Formula  Space group  System  Method  Remark  Result
HgPdTl2Cl6  C2/m  -  rSCAN  doubtful  hole mass (harmonic mean over directions) 1.708 m_e
TiInTlF6  Cm  -  DFT-PBEsol  -  hole mass (harmonic mean over directions) 1.858 m_e; shear modulus (Hill average) 6.84 GPa; Young's modulus (Hill average) 18.56 GPa; Poisson's ratio (Hill average) 0.357; longitudinal speed of sound in a polycrystal 2.366 km/s
TlLaI  P-3m1  -  DFT (LDA)  -  hole mass (harmonic mean over directions) 0.497 m_e; shear modulus (Hill average) 14.39 GPa; Young's modulus (Hill average) 36.70 GPa; elastic constant C11 69.37 GPa; elastic constant C12 24.37 GPa
La2GeI2  P-3m1  ultrathin sheet, N = 2 layers  PBEsol+D3  doubtful: the gap is so narrow that the bands may be inverted  hole mass (harmonic mean over directions) 0.631 m_e